{"formula": "xenon–cesium neutral-atom pair in isolation", "case": "lowest-energy state found, zero impact parameter, as a function of c.m. collision energy", "xc": "scalar-relativistic ωB97M-V", "remark": "not checked against measurements", "distance of closest approach (at 1000 eV) [Å]": 0.757, "distance of closest approach (at 3000 eV) [Å]": 0.540}
{"formula": "theta-Al2O3", "case": "H–H defect pair (H_{i}–H_{i}), charge 0, Cs symmetry, atom: one of the defect's two H, with 1 H and 2 Al as neighbours", "xc": "DFT-r2SCAN", "on-site force constant (stiffest axis, with all other atoms held) [eV/Å²]": 37.8, "on-site force constant (middle axis, with all other atoms held) [eV/Å²]": 4.26, "on-site force constant (softest axis, with all other atoms held) [eV/Å²]": 3.38, "harmonic zero-point energy with H less that with D [meV]": 82}
{"formula": "the reaction Mo((CH3)3CN)2(N(CH3)2)2* → Mo((CH3)3CN)(N(CH3)2)2* + (CH3)3CN* on Mo(110) precovered with 9.1 NH per nm²", "case": "1.75 nm² cell", "xc": "harmonic transition-state theory on r²SCAN+rVV10//rev-vdW-DF2", "remark": "the same calculation in rev-vdW-DF2 missed its lab check on clean surfaces' barriers; the layer rearranges into a higher form than its reference, and a lower one may exist; may be too fast, as any rise to the separated fragments isn't counted", "log10 of the reaction probability per collision from the gas (300 °C, if the layer doesn't block it)": -11.1}
{"formula": "clean (0001) facet of Ru", "case": "reaction RuO4 → RuO3* + O* at a full inhibitor layer of butanal (bound by butanal → C4H7O* + ½ H2; 3.8 per nm²), less one molecule per cell,, supercell area of 1.57 nm²", "xc": "rev-vdW-DF2//r²SCAN+rVV10", "remark": "not checked against measurements; from a constrained structure, not a true saddle; its electronic state is in doubt; the inhibitors move aside, over an unknown barrier", "transition-state energy (relative to the separated reactants) [eV]": -3.73, "shift of the transition-state energy by the inhibitor (inhibited less uninhibited surface, each at its best site) [eV]": 0.81}
{"formula": "amorphous Ga2O3", "case": "O atom (bonded to 3 Ga at 1.86 to 2.00 Å), defect-free, quenched sample 1", "xc": "r²SCAN with semicore states", "remark": "such values missed their lab check; a learned potential made the glass", "quadrupole coupling C_Q of ¹⁷O [MHz]": 6.37}
{"formula": "the gas-phase reaction ScCp2(SH) → ScCp2 + SH", "xc": "CCSD(T)//PBE0-D3(BJ)", "remark": "not checked against measurements", "bond dissociation enthalpy at 298 K [kJ/mol]": 386.5}
{"formula": "monoclinic AlCu", "sg": "C2/m, #12", "case": "randomly distributed Cu vacancies, concentration 6% on the copper sublattice, 3.0 per 100 sites overall", "xc": "DFT-PBEsol", "density [g/cm³]": 5.34, "volume change from the perfect crystal with as many sites (uncertain by 0.5 points or more) [%]": -1.1}
{"formula": "clean Si(111)-(2×2) with adatoms", "case": "reaction Si2H6(g) → Si2H5* + H* (dissociative adsorption; Si2H5 goes to the Si rest atom and H to the Si adatom) at an adatom and the nearest rest atom (bare Si and bare Si), surface supercell of 1.54 nm²", "xc": "rev-vdW-DF2//r²SCAN+rVV10", "remark": "r2SCAN+rVV10 missed its lab check on barriers; a lower path may exist", "activation barrier (from the adsorbed state) [eV]": 0.62, "transition-state energy (relative to the separated reactants) [eV]": 0.24, "reverse barrier [eV]": 2.14, "overall barrier (largest rise from any state to a later one) [eV]": 0.62}
{"formula": "gas-phase dissociative electron attachment e⁻ + MoCl4(NMe2) → MoCl3(NMe2) + Cl⁻", "xc": "PBE0-D3(BJ)//ωB97X-D3(BJ)", "remark": "not checked against measurements", "thermochemical threshold energy at 0 K [eV]": -1.19}
{"formula": "orthorhombic InNi2Y2", "sg": "Cmmm, #65", "case": "after r2SCAN structural relaxation, unit cell with c < a < b", "xc": "r²SCAN with spin–orbit coupling", "ballistic conductance per area (across the (111) plane) [×10¹⁵ S/m²]": 0.619}
{"formula": "α-cristobalite SiO2(101) surface with 4.9 NH2/nm²", "case": "band of the antisymmetric deformation of CH3 bonded to N (mixed with the antisymmetric deformation of CH3 bonded to C; 6 modes per cell) at the reacting site after the step N-H* + Hf(NEtMe)4 → N-Hf(NEtMe)3* + HNEtMe, simulation cell of 1.6 nm²", "xc": "r²SCAN+rVV10", "remark": "such values missed their lab check in r2SCAN+rVV10; one of several forms of this termination; the product may have lower forms", "harmonic wavenumber of the band's lowest mode [cm-1]": 1459, "harmonic wavenumber of the band's highest mode [cm-1]": 1497, "harmonic wavenumber (as seen by a field normal to the surface) [cm-1]": 1475, "harmonic wavenumber (as seen by a field parallel to the surface) [cm-1]": 1482}
{"formula": "P42/nmc tetragonal Hf0.5Zr0.5O2, In on 12.5% of cation sites, compensating O vacancies on 3.12% of O sites", "case": "zero stress, one Hf14Zr14In4O62 special quasirandom structure (SQS)", "xc": "DFT-PBEsol", "remark": "not checked against measurements", "theoretical band gap (counting any defect levels) [eV]": 3.20}